| Crystal | Space group | System | Theory | Remark | Result | expt. |
|---|---|---|---|---|---|---|
| FeSi (iron monosilicide) | Pm-3m, No. 221 | -1% (110) biaxial strain | CHGNet 0.3.0 (machine-learned potential) | - | cell volume per atom 10.4 Å^3/atom | - |
| FeTaF<sub>6</sub> | Fm-3m, No. 225 | +1% [001] uniaxial strain | r²SCAN+rVV10 | - | density of states within about 0.2 eV of the Fermi energy 0.617 states/eV per atom; DOS spin polarization near E<sub>F</sub> -100 %; highest spin moment of any atom 3.428 μB; E<sub>strained</sub> − E<sub>unstrained</sub> -3.390 meV atom⁻¹; tension-positive uniaxial stress 0.675 GPa | - |
| Ag<sub>3</sub>Pt | I4/mmm, No. 139 | - | PET-MAD-S 1.6 (machine-learned potential) | - | bulk elastic modulus 113 GPa | - |
| Na3InP2 | Ibam | - | GGA-PBEsol | doubtful | ⟨ε<sub>∞</sub>⟩ 8.018; directionally averaged long-wavelength refractive index 2.832 | - |
| TaSi2 | Cmcm | - | HSE06 | - | E<sub>form</sub> -0.30 eV atom⁻¹ | TaSi2 (hexagonal, P6222): formation enthalpy = -119.3 kJ/mol, or -0.4122 eV/atom |
| TiAsPO<sub>6</sub>F<sub>2</sub> | P3m1, No. 156 | - | rVV10 | - | cell volume per atom 13.6 Å^3/atom | - |
| CaIn<sub>4</sub>BiSb | Cm, No. 8 | - | BLYP | doubtful: it includes the strain energy of another functional's geometry | mixing energy relative to CaIn<sub>4</sub>Bi<sub>2</sub> and CaIn<sub>4</sub>Sb<sub>2</sub> in the C2/m structure 5.543 meV atom⁻¹ | - |
| RuAl<sub>5</sub> | Pmmm, No. 47 | - | PET-OMAD-S (machine-learned potential) | - | E<sub>form</sub> -0.23 eV atom⁻¹ | - |
| Ag2La3In | P4/mmm | on the lattice of Mg2La3In | r²SCAN | - | calculated bandgap energy 0.00 eV | - |
| InAlB2N4 | Pm | - | GGA-PBEsol | - | calculated smallest valence-to-conduction band gap at the same k-point 2.100 eV | - |
| Mo2IrZn | P4/mmm | - | PBEsol+SOC | - | calculated bandgap energy 0.00 eV | - |
| WC-type zirconium monosulfide | P-6m2, No. 187 | -2% (10-10) biaxial strain | rMS-RPBEl | - | density of states within about 0.2 eV of the Fermi energy 0.093 states/eV per atom; E<sub>strained</sub> − E<sub>unstrained</sub> 12.64 meV atom⁻¹; average in-plane stress (tensile positive) -5.702 GPa | - |